Simulation summary

At the HSE06 (on a learned potential's structures, which DFT didn't relax again where its forces were small, with any size correction from that potential's own relaxations, and in HSE06's lattice) level, Na2W2O7 (space group Cmc21) (remark: here with no correction for the supercell's size) shows a HSE06-calculated migration energy Em of Cu_i along the easiest route of 0.266 eV.
According to r2SCAN meta-GGA, the (001) surface plane of BaNiAl4 (space group #51) (spin-restricted) has a workfunction of 1.92 eV.
According to r2SCAN meta-GGA, the H interstitial in Ir2Ge5 (space group #15) has an interstitial hydrogen binding energy of -0.27 eV, a volume change on inserting one H atom of 6.4 Å³ and a ΔM_tot of the cell on adding one H atom of 0.00 Bohr magnetons.
According to r2SCAN, against HSE06's band edges, S-site Sb in Ag2HgSiSeS3 (space group #8) has a donor ionization energy ΔED from the conduction band edge of 0.82 eV, an acceptor ionisation energy (EA − EV) of 1.12 eV and a min(ET − EV, EC − ET) for the deepest defect level of 0.52 eV.
According to r2SCAN+rVV10, the (110) surface of Ge2Te2Se (space group Fdd2) has a depth of the valence band maximum below the vacuum level in semilocal DFT of 5.52 eV and a depth of the conduction band minimum below the vacuum level in semilocal DFT of 3.95 eV.
According to r2SCAN, against HSE06's band edges, the Co interstitial in HfGe2O6 (space group #15) has a donor ionization energy ΔED from the conduction band edge of 1.64 eV and a min(ET − EV, EC − ET) for the deepest defect level of 2.48 eV.
At the GGA-PBEsol level, Ti5TaC5 (space group #12) shows a ρ of 6.59 g/cc, a decomposition energy (negative if stable) of 24 meV per atom and a DOS at EF of 0.35 per eV per atom.
According to r2SCAN meta-GGA, half-Heusler HoPtBi (remark: 4f moments left out) has a magnetic moment per atom of 0.00 μB/atom.